First-principles data

Crystal; Space group; System; Method; Remark; Result
InGaZnO4; P2/m; N on O's site, Ga and Zn ordered in rows, charge 0, spin 1/2, on the O site with 2 Ga and 2 Zn at a mean 2.03 Å, about Cs symmetry, nucleus: Ga with 4 O at 1.87 to 2.20 Å and 1 N at 1.92 Å, 1.92 Å from the atom with the most spin, mean of 2 alike; r2SCAN on HSE06 geometries; the sign means little, as η is near 1; ⁶⁹Ga quadrupole coupling constant 19.1 MHz
Si27C18O45H54 supercell representing low-k OSG (SiCOH) with 2 terminal methyls per 3 Si; -; one NO molecule, at the migration bottleneck of one glass model, centred 1.71 Å from the nearest atom before gas insertion, tightest contact 2.52 Å from guest O to host H; rev-vdW-DF2 on r2SCAN+rVV10 geometries; "not checked against measurements; the glass is a bond-switching model; the search can miss sites where the gas takes an electron or reacts; what the saddle joins is unconfirmed; the top is approximate, as no saddle converged"; "activation energy for permeation, from the gas phase to the top of the easiest path through the glass 0.17 eV; bottleneck energy of the easiest diffusion path through the glass, relative to the most stable site 0.43 eV"
vacuum-separated ZrO2 (101) slab containing 8 cation planes and constructed from the tetragonal structure (space group P42/nmc); -; indexed with a = 3.6 Å, b = 3.6 Å, c = 5.2 Å, coverage of 4 H2O per 45 Å² on each surface; r2SCAN+rVV10; "not checked against measurements; sensitive to the arrangement of H; the k-mesh can miss a band edge"; "ionisation energy (mean of both faces) 5.89 eV; electron affinity χ (two-surface average) 1.23 eV; theoretical energy band gap (counting any surface states) 4.7 eV"
cubic zinc-blende Al0.75Sc0.25N with 8.33% of the cations substituted by Lu; -; 0 GPa, Al32Sc12Lu4N48 quasirandom supercell, single configuration; r2SCAN+rVV10; not checked against measurements; lattice parameter a 4.549 angstrom
L12 ScGa3; -; -; r2SCAN; not checked against measurements; "SF, summed over both spins 33.2 Å⁻²; average carrier speed at the Fermi level 9.49 ×10⁵ m/s; density of states at the Fermi level 0.430 states/(eV atom)"
hydroxylated hexagonal La2O3(0001), with 10.0 OH per nm²; -; "Cl atom (in Cl3Hf; bonded to Hf) of the adsorbed product of the step O-H* + HfCl4 → O-HfCl3* + HCl, coverage 0.83 per nm²"; PBEsol ΔSCF on r2SCAN+rVV10 geometries; "its lab check passed, but had no case like this; one of several forms of this termination; the surface is metastable, as it has a lower form; the product may have lower forms; a little less sure, as it converged slowly"; Cl 2p3/2 binding energy (referenced to the vacuum level of the adsorbate-free surface, calibrated to one measured line) 201.98 eV
BPSG (Si28B6P4O75 model, Si:B:P = 14:3:2); -; reaction Si-O + H2O → Si-OH + H-O of one molecule with one Si-O bond, a single typical 1.64 Å bond between the attacked Si (bound to 4 O) and the leaving O (bound to 2 Si, bond angle 128°); r2SCAN on r2SCAN+rVV10 geometries; "the same calculation in r2SCAN+rVV10 missed its lab check on reaction energies; the glass is a bond-switching model"; energy of reaction from the separated gas molecule and glass, negative when energetically favored 0.24 eV
Hf0.5Zr0.5O2/SiO2 (IL)/Si(001); -; mean line of the regular Si atoms inside the amorphous SiO2 on the channel's lower face in a stack; PBEsol ΔSCF on HSE06 geometries; "one small model of the interface; the frozen core made Si's shifts 12% too large in test molecules; includes this model's interface dipole"; ΔEB(Si 2p) referenced to the average line position inside the silicon 3.60 eV
alpha-alane (AlH3); -; -; optB88-vdW//rev-vdW-DF2; not checked against measurements; "free energy of formation at 200 °C from solid aluminum and H2 gas at 1 bar, with harmonic phonons 0.147 eV/atom; free energy of formation at 300 °C from solid aluminum and H2 gas at 1 bar, with harmonic phonons 0.200 eV/atom; free energy of formation at 400 °C from solid aluminum and H2 gas at 1 bar, with harmonic phonons 0.253 eV/atom"
one Ir atom on free-standing monolayer 1H-WS2 with two S vacancies, one in each face and as close as they can be; -; where it lands, in a periodic sheet of 79 atoms; HSE06+rVV10 on r2SCAN+rVV10 geometries; -; "E_HOMO − E_vac (atom side) -5.83 eV; lowest unoccupied level relative to vacuum on the atom side -4.26 eV"
clean Si0.5Ge0.5(001)-2×1, strained to the lattice of Si (−2.0%); -; reaction Si2H6(g) → Si2H5* + H* (dissociative adsorption) at the two atoms of one dimer (bare Si and bare Si), 2.36 nm² cell; transition-state theory on rev-vdW-DF2//r2SCAN+rVV10; "r2SCAN+rVV10 missed its lab check on barriers; one random arrangement of the alloy"; "log₁₀ of the first-order rate constant for reaction from the adsorbed state, in s⁻¹, at 800 °C 10.7; log₁₀ of the first-order rate constant for reaction from the adsorbed state, in s⁻¹, at 1000 °C 10.9"
gas-phase dissociative ionization e⁻ + MoCp(CO)2 → Mo(CO)2 + Cp⁺ + 2 e⁻; -; -; B2GP-PLYP-D3(BJ)//ωB97X-D3(BJ); "not checked against measurements; a ground state's spin is unsure"; thermochemical threshold at 0 K 12.80 eV
the reaction NH2N* → NHN* + H* on Cu(111); -; -; r2SCAN+rVV10//rev-vdW-DF2; the same calculation in rev-vdW-DF2 missed its lab check; reaction barrier measured from the adsorbed reactant 1.25 eV
amorphous In-Ga-Zn oxide (In:Ga:Zn = 1:1:2); -; "O atom (bonded to 1 In, 1 Ga and 1 Zn; 2.95 Å from the defect) at interstitial H (charge -1; as a hydroxyl; nearest metals Ga at 2.4 Å, In at 2.7 Å, In at 2.8 Å, Zn at 3.0 Å and In at 3.0 Å)"; HSE06 on r2SCAN geometries; "such values missed their lab check; a learned potential made the glass; it may ionize in a larger cell; metals trap two of the electrons, and in HSE06 such forms are almost never as stable as charge +1; includes a lasting rearrangement of the glass"; C_Q(¹⁷O) 5.27 MHz
the reaction SiH2CH3* → CH3* + SiH2* on Si-terminated PtSi(011) (axes b < a < c); -; -; r2SCAN+rVV10//rev-vdW-DF2; not checked against measurements; reaction energy with each species adsorbed separately -0.45 eV
amorphous In-Ga-Zn-O (In:Ga:Zn = 2:2:1); -; O atom (bonded to 1 In and 2 Ga at 1.83 to 2.26 Å), pristine structure from quench run 2; LAK on r2SCAN geometries; "such values missed their lab check; a learned potential made the glass"; C_Q(¹⁷O) 5.49 MHz
amorphous phase of Al2O3; -; reaction Al-O + HBr → Al-Br + H-O of one molecule with one Al-O bond, product side, one reacting bond of 1.88 Å picked for a low-energy TS, attacked Al centre bearing 5 O, departing O bearing 3 Al at 94° and 131° to the reacting bond; r2SCAN+rVV10; "a learned potential made the glass; other bonds change too; the molecule falls apart with no barrier; the attacked bond doesn't fully break"; "Al–O distance (attacked atom to leaving atom) 2.29 angstrom; Al–Br distance (attacked atom to the molecule's Br) 2.64 angstrom; interatomic distance between the reacting molecule's Br and the migrating H 2.33 angstrom; r(leaving O···transferred H) 0.98 angstrom"
single Mo adatom on a single pseudomorphic layer of Au on Ru(0001); -; -; RPBE; "not checked against measurements; the added element's arrangement is assumed"; "lowest hopping diffusion barrier 0.116 eV; surface exchange barrier 0.378 eV"
L12 zirconium trialuminide; Pm-3m; structure optimized with r2SCAN; PBEsol + Boltzmann transport with a constant mean free path; the same calculation in r2SCAN missed its lab check; low-field ordinary Hall constant at 295 K (positive if hole-like) -2.42 ×10⁻¹⁰ m³/C
gas-phase reaction ZrCp2Cl2 + HF → ZrCpFCl2 + CpH; -; -; ωB97M(2)//PBE0-D3(BJ); not checked against measurements; reaction enthalpy at 298 K -6.2 kJ mol⁻¹
4H-silicon carbide; P6_3mc; Ge(C), 4H, hex. C lattice site, uncharged; HSE06 (partly with r2SCAN force constants) + T-matrix; not checked against measurements; frequency of resonant phonon scattering 5.2 THz
gas-phase dissociation ScH(OMe)2 → ScH(OMe) + OCH3; -; -; PBE0-D3(BJ)//ωB97X-D3(BJ); not checked against measurements; bond dissociation energy at 0 K 4.84 eV
a-HfO2 with an OH site density of 6.7 sites/nm²; -; reaction OH* + triazole → C2H2N3* + H2O (triazole = 1,2,4-triazole), 1.19 nm² supercell, gas pressure 10 Pa; transition-state theory on r2SCAN+rVV10; "this method missed its lab check on sticking probabilities; a lower path may exist; one patch of a glass that a learned potential made"; "log10 of the net rate per site in s⁻¹ at 150 °C, ignoring competing reactions 1.5; log10 of the net rate per site in s⁻¹ at 250 °C, ignoring competing reactions 4.1; log10 of the net rate per site in s⁻¹ at 350 °C, ignoring competing reactions 4.2; log10 of the net rate per site in s⁻¹ at 450 °C, ignoring competing reactions 4.1"
bare Ge(100), with buckled dimers (p(2×2)); -; reacted Cl2 (split into 2 × Cl (on Ge)), coverage 0.78 per nm²; r2SCAN on r2SCAN+rVV10 geometries; other products may be lower; vacuum level (VL) shift due to the adsorbate, referenced to the adsorbate-free surface 0.52 eV